Calculated properties

compound & symmetry & case & functional & remark & highest optical phonon frequency at Γ [cm^-1] \\
\hline
Al3 As2 Bi1 & No. 44 & - & r²SCAN & without LO-TO splitting & 353 \\
In1 Sc2 Zn1 & No. 123 & - & DFT-LDA & without LO-TO splitting & 234 \\
Cd4 Hg1 Te5 & No. 160 & sheared by +3% between the [11$\bar{2}$0] and [0001] axes & GGA-PBEsol & without LO-TO splitting & 157 \\
BaCuBi & P-6m2 & - & vdW-DF2 & without LO-TO splitting & 117 \\